Simulation summary

PBEsol + transition-state theory with r²SCAN vibrations run on Au adatom on Au-terminated fluorite AuAl2(100), ideal bulk truncation, energetically most favorable termination (remark: the same calculation in r2SCAN missed its lab check on pure metals' adatoms; its lowest form is Al vacancy plus Al adatom plus Au adatom; this ideal face wouldn't be stable in equilibrium) finished: log10 of the defect diffusivity in cm²/s at 300 °C = -12.0